Simulation summary

Crystal; Space group; Theory; Volume-normalised absorption cross-section of a small spherical particle in water over 400–700 nm [μm²/μm³]; Volume-normalised absorption cross-section of a small spherical particle in water over 700–1350 nm [μm²/μm³]
hexagonal La3Pt2In3; No. 189; r2SCAN; 21; 4.8
tetragonal La2FeCuN; No. 123; r2SCAN; 21; 8.0
cubic AgHf2S4; No. 227; r2SCAN; 5.2; 11
tetragonal Fe3Al4; No. 139; r2SCAN; 10; 4.2
tetragonal CeNiB4; No. 139; r2SCAN; 18; 5.2
tetragonal SrRh4Sb2; No. 136; r2SCAN; 18; 4.1
orthorhombic Tm3Pt2Ga9; No. 71; r2SCAN; 12; 4.3
orthorhombic La2GaAl3; No. 25; r2SCAN; 15; 5.6
Y8GaP3Te4; R-3m; r2SCAN+rVV10; 12; 11
rhombohedral Y8Si3AsTe4; No. 166; r2SCAN+rVV10; 14; 4.5
cubic Cu4AgSn; No. 216; r2SCAN; 16; 4.8
orthorhombic Ni2BiS; No. 51; r2SCAN+rVV10; 17; 6.6